{"formula": "Al2O3", "sg": "#148", "case": "-4.5% (0001) biaxial strain, out-of-plane dimension fixed", "xc": "mBJ", "electron effective mass [electron masses]": 0.45}
{"formula": "Ga2PAs", "sg": "#8", "xc": "PBE0@PBE", "calculated smallest direct gap [eV]": 2.128, "experiment": "GaP0.5As0.5 (alloy, F-43m): smallest direct gap 2.04 eV (polycrystal, 1e+17 carriers per cm³, 300 K, electroreflectance)"}